Relaxed structures from a DFT study of Au on Si's site next to interstitial O in Si (Fd-3m)

They can include metastable forms and reference structures, such as a clean host or a free molecule. Learned potentials proposed many of the starting structures, and made any amorphous part.

A periodic cell (AuOSi215, charge -1), relaxed in HSE06:
217
Lattice="16.3327 0 0 0 0 16.3327 0 -16.3327 0" pbc="T T T"
Si 6.111 -15.65 0.673
Si 0.663 -15.635 0.68
Si 3.389 -12.925 0.67
Si 8.817 -12.931 0.709
Si 14.272 -12.911 0.726
Si 6.122 -10.206 0.677
Si 11.56 -10.199 0.699
Si 3.405 -7.479 0.676
Si 8.845 -7.484 0.684
Si 14.293 -7.455 0.709
Si 6.122 -4.761 0.679
Si 11.567 -4.761 0.678
Si 0.679 -4.75 0.673
Si 3.393 -2.032 0.675
Si 8.841 -2.044 0.676
Si 14.286 -2.028 0.67
Si 11.513 -15.668 0.753
Si 0.697 -10.152 0.753
Si 4.75 -14.286 2.031
Si 4.766 -8.841 2.038
Si 2.041 -6.116 2.032
Si 7.484 -6.123 2.043
Si 4.759 -3.398 2.034
Si 10.202 -3.405 2.038
Si 15.647 -3.389 2.032
Si 2.031 -0.67 2.033
Si 7.477 -0.68 2.033
Si 10.172 -14.286 2.082
Si 15.644 -14.283 2.059
Si 2.051 -11.563 2.06
Si 7.469 -11.563 2.055
Si 12.914 -11.552 2.077
Si 10.202 -8.84 2.055
Si 15.648 -8.811 2.082
Si 12.924 -6.108 2.055
Si 12.924 -0.69 2.06
Si 8.825 -15.661 3.416
Si 14.285 -15.653 3.414
Si 3.396 -15.648 3.396
Si 0.682 -12.924 3.414
Si 6.111 -12.93 3.396
Si 11.556 -12.928 3.425
Si 3.418 -10.203 3.41
Si 8.845 -10.208 3.413
Si 14.29 -10.195 3.425
Si 0.689 -7.464 3.416
Si 6.128 -7.487 3.405
Si 11.57 -7.484 3.413
Si 3.405 -4.763 3.395
Si 8.848 -4.767 3.405
Si 14.291 -4.75 3.396
Si 11.564 -2.057 3.41
Si 0.677 -2.034 3.396
Si 6.125 -2.044 3.395
Si 2.041 -3.403 4.749
Si 4.764 -0.68 4.75
Si 2.044 -14.29 4.768
Si 7.471 -14.29 4.753
Si 12.926 -14.292 4.775
Si 4.78 -11.564 4.765
Si 10.202 -11.565 4.784
Si 15.653 -11.564 4.775
Si 2.05 -8.841 4.761
Si 7.489 -8.847 4.773
Si 12.926 -8.841 4.784
Si 4.765 -6.125 4.762
Si 10.208 -6.128 4.773
Si 15.651 -6.109 4.753
Si 7.486 -3.404 4.762
Si 12.926 -3.419 4.765
Si 10.202 -0.688 4.761
Si 15.651 -0.682 4.768
Si 6.135 -15.66 6.108
Si 11.561 -15.664 6.122
Si 0.677 -15.648 6.13
Si 3.422 -12.926 6.11
Si 8.827 -12.938 6.118
Si 14.293 -12.932 6.133
Si 0.692 -10.2 6.121
Si 6.139 -10.212 6.138
Si 11.581 -10.22 6.147
Si 3.413 -7.49 6.128
Si 8.857 -7.495 6.135
Si 14.299 -7.466 6.117
Si 0.689 -4.774 6.108
Si 6.131 -4.77 6.124
Si 11.573 -4.778 6.138
Si 8.851 -2.052 6.128
Si 14.287 -2.061 6.11
Si 3.41 -2.048 6.106
Si 4.797 -14.289 7.456
Si 10.189 -14.296 7.465
Si 15.651 -14.29 7.499
Si 2.065 -11.569 7.464
Si 7.498 -11.573 7.505
Si 12.943 -11.581 7.512
Si 4.775 -8.851 7.492
Si 10.219 -8.857 7.502
Si 15.658 -8.826 7.464
Si 2.048 -6.127 7.48
Si 7.493 -6.132 7.488
Si 12.934 -6.137 7.504
Si 4.767 -3.406 7.478
Si 10.212 -3.413 7.492
Si 15.651 -3.436 7.455
Si 2.052 -0.691 7.463
Si 7.488 -0.686 7.48
Si 12.93 -0.704 7.463
Si 3.458 -15.671 8.79
Si 8.844 -15.66 8.843
Si 14.266 -15.676 8.818
Si 11.572 -12.987 8.831
Si 0.703 -12.904 8.818
Si 3.405 -10.204 8.848
Si 14.347 -10.209 8.83
Si 0.689 -7.483 8.843
Si 3.418 -4.776 8.84
Si 0.7 -2.098 8.789
Si 6.137 -2.056 8.84
Si 11.565 -2.044 8.848
Si 6.126 -12.932 8.856
Si 8.879 -10.229 8.872
Si 6.143 -7.497 8.852
Si 11.59 -7.517 8.872
Si 8.858 -4.781 8.852
Si 14.294 -4.764 8.856
Si 2.115 -14.293 10.106
Si 15.655 -0.754 10.105
Si 12.897 -14.364 10.184
Si 7.492 -14.294 10.211
Si 4.755 -11.57 10.216
Si 10.254 -11.606 10.22
Si 15.724 -11.532 10.183
Si 7.504 -8.862 10.215
Si 12.967 -8.892 10.219
Si 2.074 -8.813 10.212
Si 4.787 -6.125 10.206
Si 10.223 -6.142 10.215
Si 15.655 -6.131 10.211
Si 2.051 -3.421 10.195
Si 7.486 -3.425 10.206
Si 12.931 -3.394 10.216
Si 4.782 -0.69 10.195
Si 10.174 -0.713 10.212
Si 0.8 -15.772 11.345
Si 11.533 -15.676 11.53
Au 14.153 -12.79 11.474
Si 0.704 -10.172 11.53
Si 3.427 -2.065 11.549
Si 6.126 -15.654 11.568
Si 3.385 -12.939 11.568
Si 8.858 -12.936 11.577
Si 11.659 -10.298 11.606
Si 6.127 -10.211 11.573
Si 3.426 -7.464 11.567
Si 8.88 -7.519 11.579
Si 14.297 -7.496 11.577
Si 0.683 -4.764 11.568
Si 6.144 -4.783 11.569
Si 11.572 -4.765 11.573
Si 8.825 -2.065 11.568
Si 14.301 -2.024 11.568
O 16.132 -14.773 12.141
Si 4.759 -14.289 12.923
Si 10.223 -14.297 12.933
Si 2.012 -11.553 12.916
Si 7.49 -11.573 12.931
Si 10.257 -8.895 12.933
Si 15.659 -8.86 12.933
Si 4.764 -8.845 12.931
Si 2.045 -6.123 12.931
Si 7.507 -6.146 12.93
Si 12.934 -6.129 12.931
Si 4.779 -3.418 12.922
Si 10.206 -3.403 12.931
Si 15.65 -3.398 12.923
Si 2.06 -0.698 12.89
Si 7.484 -0.683 12.931
Si 12.914 -0.652 12.916
Si 12.974 -11.61 13.137
Si 15.288 -13.93 13.237
Si 3.373 -15.635 14.272
Si 8.848 -15.648 14.29
Si 6.121 -12.93 14.289
Si 3.394 -10.212 14.282
Si 8.846 -10.208 14.297
Si 0.677 -7.486 14.29
Si 6.123 -7.482 14.292
Si 11.57 -7.485 14.297
Si 3.395 -4.75 14.289
Si 8.843 -4.762 14.292
Si 14.291 -4.76 14.289
Si 0.663 -2.012 14.272
Si 6.112 -2.033 14.289
Si 11.573 -2.033 14.283
Si 14.152 -15.609 14.391
Si 11.514 -12.932 14.375
Si 0.635 -12.792 14.39
Si 14.294 -10.151 14.376
Si 2.002 -14.266 15.64
Si 4.758 -11.566 15.647
Si 4.76 -6.114 15.648
Si 2.027 -3.378 15.64
Si 7.476 -3.399 15.648
Si 12.927 -3.397 15.647
Si 4.739 -0.665 15.64
Si 15.627 -0.642 15.64
Si 7.48 -14.291 15.653
Si 10.165 -11.56 15.7
Si 2.041 -8.842 15.655
Si 7.484 -8.841 15.651
Si 12.921 -8.803 15.7
Si 10.202 -6.123 15.651
Si 15.653 -6.118 15.653
Si 10.204 -0.68 15.655
Si 12.837 -14.279 15.772
Si 15.64 -11.476 15.772

A periodic cell (AuOSi215, charge +1), relaxed in HSE06:
217
Lattice="16.3327 0 0 0 0 16.3327 0 -16.3327 0" pbc="T T T"
Si 11.564 -15.658 0.685
Si 0.673 -15.648 0.675
Si 6.121 -15.638 0.662
Si 3.401 -12.924 0.674
Si 8.845 -12.916 0.666
Si 14.29 -12.933 0.683
Si 0.683 -10.208 0.682
Si 6.132 -10.197 0.671
Si 11.567 -10.214 0.692
Si 3.421 -7.483 0.676
Si 8.85 -7.483 0.683
Si 14.285 -7.49 0.695
Si 0.685 -4.764 0.692
Si 6.133 -4.762 0.68
Si 11.566 -4.764 0.684
Si 3.391 -2.032 0.659
Si 8.845 -2.038 0.677
Si 14.279 -2.042 0.683
Si 4.761 -14.282 2.032
Si 10.202 -14.278 2.028
Si 15.647 -14.292 2.043
Si 2.042 -11.567 2.041
Si 12.928 -11.578 2.048
Si 7.488 -11.548 2.041
Si 15.651 -8.852 2.044
Si 4.776 -8.842 2.042
Si 10.208 -8.843 2.049
Si 2.05 -6.13 2.032
Si 7.496 -6.119 2.049
Si 4.734 -3.401 2.003
Si 10.204 -3.399 2.042
Si 15.644 -3.403 2.038
Si 2.033 -0.676 2.029
Si 7.476 -0.666 2.019
Si 12.92 -6.124 2.052
Si 12.92 -0.69 2.055
Si 6.059 -2.009 3.335
Si 14.283 -15.654 3.404
Si 3.383 -15.635 3.385
Si 8.83 -15.63 3.38
Si 0.673 -12.925 3.399
Si 6.121 -12.912 3.388
Si 11.564 -12.935 3.409
Si 3.408 -10.201 3.396
Si 8.847 -10.185 3.424
Si 14.286 -10.212 3.403
Si 0.69 -7.49 3.39
Si 6.131 -7.474 3.411
Si 11.557 -7.479 3.42
Si 3.389 -4.754 3.385
Si 14.292 -4.769 3.404
Si 8.842 -4.743 3.414
Si 11.556 -2.053 3.422
Si 0.67 -2.037 3.39
Si 7.476 -14.268 4.749
Si 4.733 -6.127 4.744
Si 2.027 -3.398 4.746
Si 7.389 -3.375 4.673
Si 4.734 -0.66 4.743
Si 10.182 -0.66 4.743
Si 2.033 -14.279 4.759
Si 12.92 -14.305 4.773
Si 4.766 -11.557 4.759
Si 10.208 -11.563 4.767
Si 15.644 -11.573 4.765
Si 2.04 -8.853 4.756
Si 7.485 -8.81 4.804
Si 12.931 -8.848 4.767
Si 10.197 -6.111 4.793
Si 15.67 -6.13 4.751
Si 12.946 -3.405 4.78
Si 15.651 -0.676 4.759
Si 8.629 -1.911 5.994
Si 11.556 -15.671 6.136
Si 0.67 -15.64 6.119
Si 6.059 -15.585 6.092
Si 3.391 -12.909 6.115
Si 8.845 -12.926 6.121
Si 14.279 -12.932 6.125
Si 0.695 -10.227 6.118
Si 6.127 -10.201 6.132
Si 11.565 -10.199 6.13
Si 3.392 -7.488 6.12
Si 14.366 -7.543 6.106
Si 11.712 -4.9 6.133
Si 0.686 -4.767 6.117
Si 6.053 -4.713 6.085
Si 3.364 -2.016 6.099
Si 14.311 -2.048 6.131
Si 8.842 -7.416 6.205
O 9.378 -2.94 7.021
Si 4.734 -14.253 7.484
Si 10.204 -14.292 7.482
Si 15.644 -14.288 7.486
Si 2.039 -11.575 7.487
Si 7.491 -11.564 7.487
Si 12.925 -11.569 7.489
Si 4.739 -8.86 7.478
Si 15.69 -8.885 7.492
Si 10.216 -8.832 7.507
Si 13.063 -6.211 7.501
Si 2.035 -6.131 7.483
Si 7.326 -6.07 7.489
Si 4.697 -3.38 7.463
Si 15.674 -3.405 7.488
Si 2.026 -0.663 7.481
Si 12.946 -0.697 7.488
Si 7.389 -0.59 7.458
Si 10.59 -3.695 7.778
Si 8.842 -15.663 8.826
Si 3.389 -15.635 8.837
Si 0.685 -12.941 8.847
Si 6.133 -12.929 8.845
Si 11.566 -12.934 8.847
Si 8.854 -10.204 8.85
Si 14.326 -10.247 8.846
Si 11.691 -7.565 8.841
Si 3.381 -4.762 8.845
Si 0.686 -2.034 8.85
Si 6.053 -2.002 8.796
Si 14.292 -15.654 8.852
Si 3.4 -10.222 8.853
Si 0.697 -7.504 8.851
Si 6.076 -7.492 8.861
Si 14.351 -4.781 8.864
Au 8.873 -4.924 9.007
Si 11.712 -2.05 8.983
Si 2.05 -14.281 10.213
Si 7.496 -14.299 10.202
Si 12.92 -14.302 10.207
Si 4.784 -11.562 10.208
Si 10.212 -11.57 10.21
Si 15.665 -11.598 10.218
Si 2.043 -8.866 10.217
Si 12.997 -8.906 10.236
Si 7.503 -8.82 10.193
Si 4.717 -6.134 10.217
Si 15.689 -6.146 10.229
Si 2.035 -3.4 10.214
Si 7.326 -3.406 10.153
Si 4.733 -0.661 10.21
Si 10.197 -0.71 10.194
Si 15.67 -0.668 10.213
Si 10.474 -6.167 10.25
Si 13.063 -3.418 10.294
Si 8.885 -7.436 11.519
Si 8.842 -2.122 11.499
Si 6.131 -15.661 11.557
Si 11.557 -15.669 11.563
Si 0.69 -15.639 11.573
Si 3.421 -12.925 11.566
Si 8.85 -12.932 11.566
Si 14.285 -12.944 11.573
Si 0.686 -10.228 11.577
Si 6.143 -10.188 11.561
Si 11.581 -10.222 11.575
Si 3.385 -7.502 11.584
Si 14.326 -7.504 11.587
Si 0.697 -4.768 11.587
Si 6.076 -4.778 11.575
Si 11.692 -4.758 11.648
Si 3.392 -2.037 11.571
Si 14.366 -2.023 11.626
Si 4.776 -14.292 12.925
Si 10.208 -14.299 12.926
Si 15.651 -14.294 12.935
Si 2.055 -11.577 12.934
Si 7.495 -11.559 12.921
Si 12.931 -11.583 12.942
Si 15.672 -8.866 12.949
Si 4.773 -8.846 12.929
Si 10.227 -8.827 12.91
Si 2.043 -6.134 12.949
Si 7.503 -6.11 12.903
Si 4.739 -3.395 12.942
Si 10.216 -3.424 12.915
Si 2.04 -0.673 12.936
Si 7.485 -0.721 12.893
Si 12.931 -0.684 12.931
Si 12.997 -6.153 12.989
Si 15.69 -3.409 12.968
Si 8.847 -15.674 14.268
Si 14.286 -15.653 14.295
Si 3.408 -15.645 14.284
Si 0.683 -12.931 14.291
Si 6.132 -12.921 14.28
Si 11.567 -12.942 14.297
Si 3.413 -10.208 14.291
Si 8.856 -10.19 14.273
Si 14.292 -10.217 14.3
Si 0.686 -7.494 14.311
Si 6.143 -7.478 14.271
Si 11.581 -7.492 14.304
Si 3.4 -4.77 14.305
Si 8.854 -4.767 14.287
Si 14.326 -4.763 14.33
Si 0.695 -2.035 14.31
Si 6.127 -2.049 14.284
Si 11.565 -2.047 14.282
Si 7.488 -14.29 15.631
Si 10.211 -11.558 15.641
Si 7.495 -8.838 15.642
Si 4.784 -6.125 15.645
Si 7.491 -3.404 15.647
Si 4.766 -0.676 15.64
Si 10.208 -0.684 15.646
Si 2.042 -14.291 15.65
Si 12.928 -14.297 15.661
Si 4.771 -11.567 15.65
Si 15.657 -11.574 15.657
Si 2.055 -8.851 15.66
Si 12.931 -8.859 15.666
Si 10.212 -6.127 15.653
Si 15.665 -6.135 15.681
Si 2.039 -3.404 15.658
Si 12.925 -3.406 15.652
Si 15.644 -0.682 15.656

A periodic cell (AuOSi215, net moment 1 μB), relaxed in HSE06:
217
Lattice="16.3327 0 0 0 0 16.3327 0 -16.3327 0" pbc="T T T"
Si 11.565 -15.659 0.689
Si 0.673 -15.649 0.677
Si 6.119 -15.637 0.665
Si 3.401 -12.924 0.674
Si 8.846 -12.914 0.663
Si 14.29 -12.933 0.682
Si 0.683 -10.207 0.679
Si 6.131 -10.197 0.666
Si 11.569 -10.213 0.687
Si 3.419 -7.483 0.67
Si 8.85 -7.483 0.68
Si 14.286 -7.489 0.689
Si 0.68 -4.764 0.692
Si 6.134 -4.761 0.679
Si 11.566 -4.764 0.684
Si 3.388 -2.032 0.664
Si 8.845 -2.039 0.678
Si 14.281 -2.042 0.687
Si 4.758 -14.284 2.034
Si 10.201 -14.277 2.027
Si 15.646 -14.294 2.044
Si 2.041 -11.568 2.04
Si 7.486 -11.558 2.029
Si 12.927 -11.579 2.046
Si 15.65 -8.853 2.041
Si 4.773 -8.843 2.036
Si 10.208 -8.846 2.045
Si 2.047 -6.13 2.028
Si 7.495 -6.122 2.049
Si 12.922 -6.126 2.049
Si 4.734 -3.402 2.005
Si 10.203 -3.402 2.043
Si 15.643 -3.406 2.045
Si 2.03 -0.678 2.035
Si 7.474 -0.668 2.02
Si 12.919 -0.693 2.06
Si 6.063 -2.016 3.34
Si 14.285 -15.658 3.407
Si 3.383 -15.64 3.39
Si 8.828 -15.629 3.379
Si 0.673 -12.928 3.399
Si 6.119 -12.915 3.387
Si 11.565 -12.939 3.409
Si 3.407 -10.203 3.393
Si 8.846 -10.207 3.402
Si 14.287 -10.213 3.401
Si 0.689 -7.491 3.388
Si 6.128 -7.482 3.405
Si 11.559 -7.481 3.415
Si 3.389 -4.761 3.384
Si 14.287 -4.769 3.409
Si 8.844 -4.748 3.416
Si 11.553 -2.056 3.426
Si 0.672 -2.041 3.399
Si 4.737 -6.126 4.741
Si 7.386 -3.387 4.68
Si 4.738 -0.665 4.747
Si 10.176 -0.661 4.744
Si 2.03 -14.285 4.761
Si 7.474 -14.27 4.751
Si 12.919 -14.31 4.775
Si 4.762 -11.562 4.757
Si 10.208 -11.567 4.763
Si 15.644 -11.575 4.764
Si 2.04 -8.853 4.755
Si 7.49 -8.844 4.768
Si 12.932 -8.85 4.765
Si 10.195 -6.126 4.792
Si 15.671 -6.131 4.752
Si 2.036 -3.401 4.753
Si 12.933 -3.416 4.789
Si 15.648 -0.683 4.766
Si 8.626 -1.916 5.998
Si 11.553 -15.676 6.138
Si 0.672 -15.649 6.124
Si 6.063 -15.59 6.098
Si 3.388 -12.914 6.115
Si 8.845 -12.928 6.121
Si 14.281 -12.938 6.125
Si 0.695 -10.229 6.116
Si 6.124 -10.206 6.123
Si 11.566 -10.203 6.128
Si 3.396 -7.491 6.116
Si 14.365 -7.542 6.106
Si 11.693 -4.902 6.148
Si 0.689 -4.768 6.12
Si 6.072 -4.748 6.091
Si 14.301 -2.053 6.136
Si 3.385 -2.03 6.112
Si 8.822 -7.467 6.154
O 9.396 -2.932 7.013
Si 7.388 -6.114 7.45
Si 4.734 -14.255 7.485
Si 10.203 -14.294 7.485
Si 15.643 -14.296 7.488
Si 2.035 -11.579 7.486
Si 7.49 -11.563 7.484
Si 12.928 -11.572 7.487
Si 4.742 -8.863 7.479
Si 15.692 -8.884 7.49
Si 10.213 -8.832 7.493
Si 13.057 -6.215 7.499
Si 2.044 -6.13 7.483
Si 4.735 -3.391 7.473
Si 15.672 -3.408 7.49
Si 2.036 -0.67 7.483
Si 12.933 -0.707 7.498
Si 7.386 -0.598 7.469
Si 10.56 -3.725 7.808
Si 8.844 -15.666 8.831
Si 3.389 -15.634 8.844
Si 0.68 -12.943 8.846
Si 6.134 -12.929 8.844
Si 11.566 -12.934 8.846
Si 3.398 -10.225 8.845
Si 8.854 -10.201 8.845
Si 14.324 -10.244 8.845
Si 11.674 -7.556 8.841
Si 0.7 -7.502 8.849
Si 6.09 -7.489 8.827
Si 3.395 -4.762 8.844
Si 6.072 -2.008 8.831
Si 14.287 -15.659 8.852
Si 14.344 -4.782 8.865
Si 0.689 -2.037 8.851
Au 8.826 -4.914 8.997
Si 11.692 -2.065 8.984
Si 2.047 -14.278 10.212
Si 7.495 -14.299 10.204
Si 12.922 -14.299 10.209
Si 4.783 -11.559 10.205
Si 10.211 -11.568 10.207
Si 15.666 -11.593 10.216
Si 2.052 -8.86 10.213
Si 12.989 -8.899 10.226
Si 7.501 -8.811 10.182
Si 4.752 -6.124 10.206
Si 10.452 -6.131 10.213
Si 15.688 -6.144 10.226
Si 2.044 -3.401 10.213
Si 7.388 -3.367 10.197
Si 4.737 -0.658 10.208
Si 10.195 -0.709 10.209
Si 15.671 -0.669 10.213
Si 13.057 -3.416 10.297
Si 8.885 -7.418 11.5
Si 6.128 -15.655 11.565
Si 11.559 -15.665 11.564
Si 0.689 -15.638 11.573
Si 3.419 -12.92 11.565
Si 8.85 -12.93 11.566
Si 14.286 -12.939 11.572
Si 0.688 -10.219 11.572
Si 6.147 -10.182 11.554
Si 11.578 -10.216 11.571
Si 3.404 -7.488 11.571
Si 14.318 -7.5 11.582
Si 0.7 -4.767 11.584
Si 11.674 -4.759 11.638
Si 6.09 -4.745 11.572
Si 8.822 -2.071 11.55
Si 3.396 -2.033 11.573
Si 14.365 -2.024 11.625
Si 4.773 -14.286 12.925
Si 10.208 -14.295 12.929
Si 15.65 -14.291 12.935
Si 2.053 -11.571 12.931
Si 7.494 -11.555 12.918
Si 12.931 -11.577 12.939
Si 15.669 -8.86 12.942
Si 4.776 -8.841 12.924
Si 10.219 -8.814 12.897
Si 2.052 -6.131 12.943
Si 7.501 -6.099 12.894
Si 4.742 -3.396 12.946
Si 10.213 -3.41 12.915
Si 2.04 -0.673 12.935
Si 7.49 -0.685 12.927
Si 12.932 -0.682 12.932
Si 12.989 -6.144 12.982
Si 15.692 -3.408 12.967
Si 8.846 -15.652 14.29
Si 14.287 -15.651 14.296
Si 3.407 -15.643 14.285
Si 0.683 -12.929 14.29
Si 6.131 -12.917 14.28
Si 11.569 -12.937 14.295
Si 3.413 -10.203 14.286
Si 8.857 -10.183 14.266
Si 14.294 -10.214 14.296
Si 0.688 -7.489 14.302
Si 6.147 -7.472 14.265
Si 11.578 -7.489 14.298
Si 3.398 -4.762 14.307
Si 8.854 -4.762 14.283
Si 14.324 -4.763 14.326
Si 0.695 -2.034 14.311
Si 6.124 -2.041 14.288
Si 11.566 -2.045 14.285
Si 7.486 -14.28 15.641
Si 4.768 -11.565 15.647
Si 10.21 -11.553 15.636
Si 7.494 -8.835 15.638
Si 4.783 -6.123 15.642
Si 7.49 -3.401 15.646
Si 4.762 -0.675 15.644
Si 10.208 -0.681 15.649
Si 2.041 -14.29 15.65
Si 12.927 -14.296 15.661
Si 15.655 -11.572 15.655
Si 12.931 -8.856 15.66
Si 2.053 -8.849 15.654
Si 10.211 -6.124 15.65
Si 15.666 -6.133 15.675
Si 2.035 -3.404 15.662
Si 12.928 -3.404 15.655
Si 15.644 -0.681 15.658

A periodic cell (AuOSi215, charge -1), relaxed in HSE06:
217
Lattice="16.3327 0 0 0 0 16.3327 0 -16.3327 0" pbc="T T T"
Si 0.704 -4.836 0.646
Si 11.448 -4.751 0.586
Si 0.669 -15.697 0.717
Si 6.104 -15.645 0.676
Si 11.52 -15.608 0.67
Si 3.384 -12.941 0.683
Si 8.833 -12.913 0.673
Si 14.289 -12.934 0.683
Si 0.672 -10.199 0.68
Si 6.123 -10.223 0.675
Si 11.573 -10.202 0.676
Si 3.425 -7.509 0.679
Si 8.828 -7.495 0.673
Si 14.304 -7.457 0.663
Si 6.113 -4.764 0.675
Si 3.376 -2.054 0.692
Si 14.084 -2.083 0.723
Si 8.811 -2.025 0.663
Si 12.83 -6.081 1.901
Au 15.747 -3.262 1.901
Si 4.771 -14.27 2.048
Si 10.179 -14.26 2.042
Si 15.644 -14.301 2.046
Si 2.032 -11.569 2.043
Si 7.492 -11.554 2.04
Si 12.931 -11.565 2.04
Si 4.778 -8.866 2.036
Si 10.218 -8.833 2.035
Si 15.653 -8.829 2.05
Si 2.07 -6.148 2.015
Si 7.474 -6.125 2.034
Si 4.755 -3.404 2.042
Si 10.162 -3.383 2.021
Si 7.463 -0.667 2.039
Si 12.845 -0.624 2.043
Si 2.058 -0.681 2.097
Si 13.984 -4.402 3.037
Si 14.287 -15.665 3.408
Si 3.424 -15.631 3.407
Si 8.806 -15.616 3.397
Si 0.677 -12.936 3.404
Si 6.135 -12.914 3.4
Si 11.568 -12.923 3.402
Si 3.432 -10.24 3.4
Si 8.856 -10.194 3.396
Si 14.297 -10.203 3.399
Si 0.782 -7.559 3.404
Si 6.12 -7.487 3.4
Si 11.58 -7.447 3.376
Si 3.389 -4.762 3.4
Si 8.829 -4.755 3.394
Si 6.113 -2.037 3.402
Si 11.448 -1.948 3.389
Si 0.705 -2.005 3.473
O 15.08 -5.244 3.881
Si 12.948 -8.817 4.745
Si 10.208 -6.107 4.745
Si 12.831 -3.264 4.717
Si 2.045 -14.288 4.771
Si 7.472 -14.268 4.771
Si 12.931 -14.291 4.759
Si 4.78 -11.579 4.771
Si 10.215 -11.555 4.761
Si 15.653 -11.569 4.765
Si 2.099 -8.902 4.781
Si 7.492 -8.839 4.758
Si 4.758 -6.12 4.759
Si 2.07 -3.377 4.785
Si 7.474 -3.396 4.763
Si 4.766 -0.672 4.774
Si 10.135 -0.624 4.779
Si 15.691 -0.644 4.786
Si 15.876 -6.244 4.882
Si 6.127 -15.646 6.132
Si 11.566 -15.647 6.123
Si 3.408 -12.932 6.129
Si 8.855 -12.921 6.123
Si 14.289 -12.928 6.126
Si 0.693 -10.226 6.133
Si 6.138 -10.208 6.123
Si 11.58 -10.183 6.108
Si 3.425 -7.496 6.134
Si 8.855 -7.475 6.113
Si 14.331 -7.503 6.141
Si 6.12 -4.762 6.125
Si 11.581 -4.738 6.084
Si 3.424 -2.041 6.147
Si 8.828 -2.035 6.133
Si 14.305 -2.025 6.094
Si 0.676 -15.618 6.156
Si 0.782 -4.765 6.197
Si 4.76 -14.295 7.495
Si 10.212 -14.284 7.487
Si 15.653 -14.269 7.508
Si 2.048 -11.58 7.5
Si 7.493 -11.568 7.487
Si 12.932 -11.555 7.477
Si 4.782 -8.853 7.491
Si 15.672 -8.87 7.508
Si 10.213 -8.837 7.475
Si 2.098 -6.143 7.54
Si 7.492 -6.12 7.477
Si 12.948 -6.107 7.455
Si 4.778 -3.398 7.504
Si 10.218 -3.397 7.47
Si 15.653 -3.412 7.467
Si 2.04 -0.676 7.487
Si 7.478 -0.675 7.5
Si 12.938 -0.684 7.476
Si 8.85 -15.646 8.848
Si 14.29 -15.649 8.846
Si 6.126 -12.93 8.847
Si 11.573 -12.919 8.842
Si 3.41 -10.211 8.849
Si 8.854 -10.203 8.841
Si 6.138 -7.485 8.846
Si 11.58 -7.47 8.821
Si 8.857 -4.758 8.832
Si 14.297 -4.761 8.841
Si 0.672 -2.042 8.837
Si 11.574 -2.038 8.84
Si 3.396 -15.656 8.856
Si 0.682 -12.93 8.868
Si 14.298 -10.222 8.861
Si 0.693 -7.495 8.864
Si 3.432 -4.762 8.879
Si 6.122 -2.036 8.862
Si 2.036 -14.302 10.225
Si 7.483 -14.292 10.21
Si 12.929 -14.287 10.205
Si 4.764 -11.575 10.213
Si 10.209 -11.566 10.204
Si 15.652 -11.588 10.226
Si 2.048 -8.861 10.218
Si 7.493 -8.849 10.206
Si 12.932 -8.838 10.194
Si 4.78 -6.133 10.217
Si 10.215 -6.123 10.193
Si 15.653 -6.126 10.207
Si 2.032 -3.404 10.207
Si 7.492 -3.402 10.193
Si 12.931 -3.402 10.203
Si 4.75 -0.684 10.221
Si 10.211 -0.678 10.204
Si 15.648 -0.683 10.208
Si 0.673 -15.667 11.586
Si 6.115 -15.652 11.571
Si 11.57 -15.646 11.566
Si 14.29 -12.951 11.589
Si 3.4 -12.937 11.575
Si 8.845 -12.928 11.566
Si 0.682 -10.23 11.568
Si 6.126 -10.209 11.568
Si 11.573 -10.204 11.557
Si 3.408 -7.491 11.57
Si 8.855 -7.485 11.559
Si 14.289 -7.488 11.566
Si 0.677 -4.766 11.574
Si 6.135 -4.762 11.552
Si 11.568 -4.764 11.561
Si 3.383 -2.045 11.58
Si 8.833 -2.035 11.551
Si 14.289 -2.045 11.572
Si 4.753 -14.3 12.938
Si 10.204 -14.289 12.927
Si 2.036 -11.586 12.94
Si 7.482 -11.572 12.93
Si 12.929 -11.567 12.925
Si 4.76 -8.856 12.933
Si 15.653 -8.87 12.907
Si 10.212 -8.849 12.922
Si 2.044 -6.132 12.926
Si 7.472 -6.133 12.906
Si 12.931 -6.121 12.93
Si 4.77 -3.41 12.909
Si 10.179 -3.404 12.898
Si 15.643 -3.408 12.94
Si 7.475 -0.681 12.926
Si 12.923 -0.681 12.928
Si 15.641 -14.324 12.962
Si 2.016 -0.701 12.96
Si 11.521 -2.032 14.247
Si 3.386 -15.662 14.3
Si 14.288 -15.7 14.338
Si 8.833 -15.645 14.283
Si 0.673 -12.947 14.305
Si 6.115 -12.933 14.29
Si 11.569 -12.928 14.284
Si 3.396 -10.218 14.294
Si 8.85 -10.21 14.284
Si 14.29 -10.208 14.287
Si 0.676 -7.517 14.256
Si 6.127 -7.493 14.284
Si 11.566 -7.485 14.285
Si 3.423 -4.769 14.27
Si 8.806 -4.759 14.254
Si 14.288 -4.769 14.304
Si 0.668 -2.078 14.336
Si 6.104 -2.037 14.283
Si 10.21 -11.566 15.649
Si 7.478 -8.862 15.646
Si 2.04 -8.848 15.647
Si 4.766 -6.136 15.643
Si 10.135 -6.141 15.595
Si 15.691 -6.148 15.615
Si 7.463 -3.4 15.638
Si 12.845 -3.405 15.596
Si 10.189 -0.671 15.642
Si 2.016 -14.322 15.672
Si 7.475 -14.288 15.651
Si 12.923 -14.289 15.651
Si 4.75 -11.583 15.655
Si 15.648 -11.57 15.654
Si 12.938 -8.838 15.654
Si 2.057 -3.459 15.654
Si 15.615 -0.77 15.741
Si 4.741 -0.692 15.663
